First-principles data

formula  space group  case  theory  result
Ni₈Pd  I4/mmm, No. 139  (110)-oriented surface, terminated by Ni₂Pd over 3 Ni  r2SCAN meta-GGA  work function 4.91 eV
BaO₄W  P2₁/c, No. 14  (100)-oriented surface, terminated by O over 2 O, from the bulk band edges  HSE06 hybrid DFT  electron affinity 2.19 eV